Compound & Case & Method & Remark & min. E_seg, E(most stable segregation site) − E(most stable site in bulk Ir) [eV] \\
\hline
Zn at the Σ7 (321)[-111] symmetric tilt grain boundary in fcc Ir & 1.21 solute atoms per nm² & PBEsol & the same calculation in r2SCAN missed its lab check & -0.20 \\